DFT results

DD-PBE0 on HSE06 geometries run on 4H-SiC, vacancy–titanium complex (V_C–Ti_Si), 4H polytype, charge +1, spin 1/2, on the hexagonal site of C and the quasi-cubic site of Si, about Cs symmetry finished: total spin population on the C atoms = 0.19 electrons, total spin population on the Si atoms = 0.39 electrons, total spin population on the Ti atoms = 0.42 electrons
r2SCAN on HSE06 geometries run on c-Si, carbon–gallium complex (C_i–Ga_Si), charge 0, spin 1/2, about C2v symmetry finished: total spin population on the C atoms = 0.61 electrons, total spin population on the Ga atoms = -0.01 electrons, total spin population on the Si atoms = 0.40 electrons